Relaxed structures from a DFT study of Cp adsorbed on Ir(100)

They can include metastable forms and reference structures, such as a clean host or a free molecule. Learned potentials proposed many of the starting structures, and made any amorphous part.

A slab (C5H5Ir80), relaxed in rev-vdW-DF2 with the first 48 atoms held:
90
Lattice="10.9144 0 0 0 10.9144 0 0 0 22.5" pbc="T T F"
Ir 0 0 6
Ir 2.729 0 6
Ir 5.457 0 6
Ir 8.186 0 6
Ir 0 2.729 6
Ir 2.729 2.729 6
Ir 5.457 2.729 6
Ir 8.186 2.729 6
Ir 0 5.457 6
Ir 2.729 5.457 6
Ir 5.457 5.457 6
Ir 8.186 5.457 6
Ir 0 8.186 6
Ir 2.729 8.186 6
Ir 5.457 8.186 6
Ir 8.186 8.186 6
Ir 1.364 1.364 7.929
Ir 4.093 1.364 7.929
Ir 6.822 1.364 7.929
Ir 9.55 1.364 7.929
Ir 1.364 4.093 7.929
Ir 4.093 4.093 7.929
Ir 6.822 4.093 7.929
Ir 9.55 4.093 7.929
Ir 1.364 6.822 7.929
Ir 4.093 6.822 7.929
Ir 6.822 6.822 7.929
Ir 9.55 6.822 7.929
Ir 1.364 9.55 7.929
Ir 4.093 9.55 7.929
Ir 6.822 9.55 7.929
Ir 9.55 9.55 7.929
Ir 0 0 9.859
Ir 2.729 0 9.859
Ir 5.457 0 9.859
Ir 8.186 0 9.859
Ir 0 2.729 9.859
Ir 2.729 2.729 9.859
Ir 5.457 2.729 9.859
Ir 8.186 2.729 9.859
Ir 0 5.457 9.859
Ir 2.729 5.457 9.859
Ir 5.457 5.457 9.859
Ir 8.186 5.457 9.859
Ir 0 8.186 9.859
Ir 2.729 8.186 9.859
Ir 5.457 8.186 9.859
Ir 8.186 8.186 9.859
Ir 1.364 1.364 11.825
Ir 4.093 1.366 11.825
Ir 6.825 1.361 11.822
Ir 9.553 1.358 11.81
Ir 1.366 4.093 11.825
Ir 4.099 4.099 11.818
Ir 6.816 4.089 11.838
Ir 9.549 4.091 11.81
Ir 1.361 6.825 11.822
Ir 4.088 6.816 11.839
Ir 6.806 6.806 11.837
Ir 9.546 6.825 11.813
Ir 4.091 9.549 11.81
Ir 6.825 9.546 11.813
Ir 9.548 9.548 11.815
Ir 1.358 9.553 11.81
Ir 8.209 2.72 13.639
Ir 10.901 2.726 13.64
Ir 8.213 5.457 13.638
Ir 10.898 5.458 13.635
Ir 2.72 8.209 13.639
Ir 5.457 8.213 13.638
Ir 8.186 8.186 13.641
Ir 10.912 8.186 13.639
Ir 2.726 10.901 13.64
Ir 5.458 10.898 13.635
Ir 8.186 10.912 13.639
Ir 10.913 10.913 13.638
Ir 2.74 2.739 13.681
Ir 5.452 2.71 13.678
Ir 2.708 5.452 13.679
Ir 5.488 5.486 13.754
C 4.845 3.14 15.69
C 3.355 3.345 15.658
C 3.116 4.828 15.693
C 5.463 4.478 15.795
C 4.436 5.477 15.798
H 6.461 4.628 16.205
H 4.562 6.485 16.193
H 5.246 2.321 16.298
H 2.746 2.719 16.323
H 2.284 5.211 16.293

A slab (C5H5Ir80), relaxed in rev-vdW-DF2 with the first 48 atoms held:
90
Lattice="10.9144 0 0 0 10.9144 0 0 0 22.5" pbc="T T F"
Ir 0 0 6
Ir 2.729 0 6
Ir 5.457 0 6
Ir 8.186 0 6
Ir 0 2.729 6
Ir 2.729 2.729 6
Ir 5.457 2.729 6
Ir 8.186 2.729 6
Ir 0 5.457 6
Ir 2.729 5.457 6
Ir 5.457 5.457 6
Ir 8.186 5.457 6
Ir 0 8.186 6
Ir 2.729 8.186 6
Ir 5.457 8.186 6
Ir 8.186 8.186 6
Ir 1.364 1.364 7.929
Ir 4.093 1.364 7.929
Ir 6.822 1.364 7.929
Ir 9.55 1.364 7.929
Ir 1.364 4.093 7.929
Ir 4.093 4.093 7.929
Ir 6.822 4.093 7.929
Ir 9.55 4.093 7.929
Ir 1.364 6.822 7.929
Ir 4.093 6.822 7.929
Ir 6.822 6.822 7.929
Ir 9.55 6.822 7.929
Ir 1.364 9.55 7.929
Ir 4.093 9.55 7.929
Ir 6.822 9.55 7.929
Ir 9.55 9.55 7.929
Ir 0 0 9.859
Ir 2.729 0 9.859
Ir 5.457 0 9.859
Ir 8.186 0 9.859
Ir 0 2.729 9.859
Ir 2.729 2.729 9.859
Ir 5.457 2.729 9.859
Ir 8.186 2.729 9.859
Ir 0 5.457 9.859
Ir 2.729 5.457 9.859
Ir 5.457 5.457 9.859
Ir 8.186 5.457 9.859
Ir 0 8.186 9.859
Ir 2.729 8.186 9.859
Ir 5.457 8.186 9.859
Ir 8.186 8.186 9.859
Ir 1.366 1.366 11.815
Ir 4.089 1.368 11.813
Ir 6.823 1.365 11.81
Ir 9.557 1.361 11.81
Ir 1.368 4.089 11.813
Ir 4.109 4.108 11.837
Ir 6.826 4.098 11.839
Ir 9.553 4.089 11.822
Ir 1.365 6.824 11.81
Ir 4.098 6.825 11.837
Ir 6.816 6.815 11.818
Ir 9.549 6.821 11.825
Ir 6.821 9.549 11.825
Ir 1.361 9.556 11.81
Ir 4.089 9.553 11.822
Ir 9.55 9.55 11.825
Ir 0.001 0.001 13.638
Ir 2.728 0.002 13.639
Ir 5.456 0.016 13.635
Ir 8.188 0.014 13.64
Ir 0.002 2.728 13.639
Ir 2.729 2.729 13.641
Ir 5.458 2.701 13.638
Ir 8.195 2.705 13.639
Ir 0.017 5.456 13.635
Ir 2.702 5.458 13.638
Ir 0.014 8.189 13.64
Ir 2.706 8.194 13.639
Ir 8.207 5.462 13.68
Ir 5.462 8.203 13.678
Ir 8.175 8.176 13.681
Ir 5.426 5.429 13.754
C 7.805 6.087 15.694
C 7.561 7.57 15.658
C 6.071 7.77 15.69
C 6.487 5.434 15.798
C 5.457 6.429 15.796
H 6.365 4.425 16.191
H 4.46 6.276 16.209
H 8.639 5.706 16.292
H 8.167 8.198 16.323
H 5.668 8.586 16.299

A slab (C5H5Ir80), relaxed in rev-vdW-DF2 with the first 48 atoms held:
90
Lattice="10.9144 0 0 0 10.9144 0 0 0 22.5" pbc="T T F"
Ir 0 0 6
Ir 2.729 0 6
Ir 5.457 0 6
Ir 8.186 0 6
Ir 0 2.729 6
Ir 2.729 2.729 6
Ir 5.457 2.729 6
Ir 8.186 2.729 6
Ir 0 5.457 6
Ir 2.729 5.457 6
Ir 5.457 5.457 6
Ir 8.186 5.457 6
Ir 0 8.186 6
Ir 2.729 8.186 6
Ir 5.457 8.186 6
Ir 8.186 8.186 6
Ir 1.364 1.364 7.929
Ir 4.093 1.364 7.929
Ir 6.822 1.364 7.929
Ir 9.55 1.364 7.929
Ir 1.364 4.093 7.929
Ir 4.093 4.093 7.929
Ir 6.822 4.093 7.929
Ir 9.55 4.093 7.929
Ir 1.364 6.822 7.929
Ir 4.093 6.822 7.929
Ir 6.822 6.822 7.929
Ir 9.55 6.822 7.929
Ir 1.364 9.55 7.929
Ir 4.093 9.55 7.929
Ir 6.822 9.55 7.929
Ir 9.55 9.55 7.929
Ir 0 0 9.859
Ir 2.729 0 9.859
Ir 5.457 0 9.859
Ir 8.186 0 9.859
Ir 0 2.729 9.859
Ir 2.729 2.729 9.859
Ir 5.457 2.729 9.859
Ir 8.186 2.729 9.859
Ir 0 5.457 9.859
Ir 2.729 5.457 9.859
Ir 5.457 5.457 9.859
Ir 8.186 5.457 9.859
Ir 0 8.186 9.859
Ir 2.729 8.186 9.859
Ir 5.457 8.186 9.859
Ir 8.186 8.186 9.859
Ir 1.371 1.371 11.818
Ir 4.088 1.36 11.838
Ir 6.82 1.362 11.81
Ir 9.552 1.365 11.825
Ir 1.36 4.088 11.838
Ir 4.078 4.077 11.837
Ir 6.818 4.096 11.813
Ir 9.547 4.097 11.822
Ir 1.362 6.82 11.81
Ir 4.096 6.817 11.813
Ir 6.82 6.819 11.815
Ir 9.544 6.825 11.81
Ir 4.097 9.547 11.822
Ir 6.825 9.543 11.81
Ir 9.55 9.55 11.825
Ir 1.365 9.552 11.825
Ir 5.485 2.728 13.638
Ir 8.17 2.729 13.635
Ir 2.728 5.484 13.638
Ir 5.457 5.457 13.641
Ir 8.184 5.458 13.639
Ir 10.906 5.48 13.639
Ir 2.729 8.169 13.635
Ir 5.458 8.184 13.639
Ir 8.185 8.184 13.638
Ir 10.912 8.172 13.64
Ir 5.481 10.905 13.639
Ir 8.172 10.912 13.64
Ir 0.01 0.011 13.68
Ir 10.896 2.723 13.679
Ir 2.723 10.894 13.679
Ir 2.758 2.759 13.754
C 2.102 0.388 15.693
C 0.617 0.62 15.658
C 0.406 2.109 15.691
C 2.745 1.712 15.796
C 1.74 2.733 15.797
H 3.751 1.842 16.194
H 1.886 3.733 16.204
H 10.909 0.007 16.323
H 10.498 2.505 16.297
H 2.488 10.473 16.294
